With LAK on r2SCAN geometries, we obtain for the nearest metal to an H on metal at interstitial H (charge -1) in a-InGaZnO4 (cooling rate 3 K/ps) (remark: such values missed their lab check, which had only other elements; a learned potential made the glass; most sites include a lasting rearrangement of the glass; most sites probably have a lower form) a mean absolute nuclear quadrupole coupling constant C_Q of indium-115 across 7 sites where that atom is indium of 277 MHz, a lower end of the range of ¹¹⁵In C_Q magnitudes at 7 indium sites of 102 MHz, a largest absolute ¹¹⁵In quadrupole coupling constant C_Q among 7 sites where the atom is In of 459 MHz and a SD (1σ) of abs(C_Q) for ¹¹⁵In over 7 In sites of 130 MHz.